Calculated properties

Q: What does HSE give for the (001) facet of monoclinic KSbO2 (space group C2/c) (4.6-Å-thick slab)?
A: The E_vac − E_CBM is 1.92 eV.

Task: estimate the HSE06@PBE result for the (010) facet of monoclinic PbSn2O3 (space group P2_1/m) (7.9-Å-thick slab).
Answer: E_vac − E_CBM 3.29 eV

Task: estimate the PW91 result for the (110) surface of zinc-blende CdS (space group F-43m) (4.2 Å film).
Answer: E_vac − E_CBM 3.83 eV
As measured, CdS (P63mc) has an electron affinity of 4.6 eV.

Task: estimate the GGA-PBEsol result for the (010) facet of orthorhombic AlTaO4 (space group Pbcn) (11.3-Å-thick slab).
Answer: E_vac − E_CBM 3.71 eV

Task: estimate the RPBE+D3 result for the (11-20) facet of trigonal In2GaSb3 (space group P3m1) (4.5-Å-thick slab).
Answer: E_vac − E_CBM 3.38 eV

Q: What does HSE06@PBE give for a two-dimensional (2D) nanosheet of rhombohedral Bi2Te3 (1-layer-thick film)?
A: The E_vac − E_CBM is 4.20 eV.
As measured, Bi2Te3 (R-3m) has an electron affinity of 5.2 eV.

Task: estimate the LDA result for the (001) facet of α-cristobalite SiO2 (space group P4_12_12) (7.1-Å-thick slab).
Answer: E_vac − E_CBM 4.09 eV
As measured, SiO2 (phase not stated) has an electron affinity of 0.9 eV.

Task: estimate the LDA result for the (100) facet of rutile SnO2 (space group P4_2/mnm) (11.9-Å-thick slab).
Answer: E_vac − E_CBM 7.12 eV
Experimentally, SnO2 (P42/mnm) has an electron affinity of 4.8 eV.